Computed values

DFT-PBE run on K2SiP2 (Ibam) finished: ΔHf = -0.5 eV per atom